wurtzite GaN in P63mc, S on N's site next to a vacancy of Ga, charge -1, spin 1/2, about C1 symmetry, nucleus: Ga with 4 N at 1.94 to 1.95 Å, 4.73 Å from the atom with the most spin
functional: hybrid DFT (HSE06)
remark: the isotropic part lacks core polarization
Fermi contact term for ⁶⁹Ga: 5.64 MHz
⁶⁹Ga anisotropic hyperfine parameter b (A∥ = a + 2b): 1.98 MHz

monoclinic gallium(III) oxide, vacant gallium site complexed with substitutional titanium on the gallium site (Va_Ga–Ti_Ga), charge +1, spin 1/2, on the Ga site with 4 O at a mean 1.84 Å and the Ga site with 4 O at a mean 1.84 Å, about C2 symmetry, nucleus: Ga with 4 O at 1.82 to 1.87 Å, 3.53 Å from the atom with the most spin, mean of 2 alike
functional: DD-PBE0 on HSE06 geometries
remark: the ground state is unsure; may be spin-contaminated; the isotropic part lacks core polarization
Fermi contact term for ⁶⁹Ga: 49.5 MHz
⁶⁹Ga anisotropic hyperfine parameter b (A∥ = a + 2b): -1.19 MHz

zinc-blende gallium arsenide in F-43m, gallium antisite on the arsenic site complexed with a gallium antisite on the arsenic site (Ga_As–Ga_As), charge 0, spin 1, about Cs symmetry, nucleus: Ga with 3 As at 2.44 to 2.52 Å and 1 Ga at 2.56 Å, 2.56 Å from the atom with the most spin, mean of 2 alike
functional: r2SCAN on HSE06 geometries
remark: the ground state is unsure; the isotropic part lacks core polarization; in a test radical the isotropic part was over 25% off the all-electron value
Fermi contact term for ⁶⁹Ga: 23.1 MHz
⁶⁹Ga anisotropic hyperfine parameter b (A∥ = a + 2b): 3.69 MHz

zinc-blende gallium phosphide, vacant gallium site complexed with substitutional silicon on the gallium site (Va_Ga–Si_Ga), charge -1, spin 1/2, about C1 symmetry, nucleus: Ga with 4 P at 2.35 to 2.38 Å, 2.35 Å from the atom with the most spin
functional: DD-PBE0 on HSE06 geometries
remark: the isotropic part lacks core polarization
Fermi contact term for ⁶⁹Ga: -38.0 MHz
⁶⁹Ga anisotropic hyperfine parameter b (A∥ = a + 2b): 2.46 MHz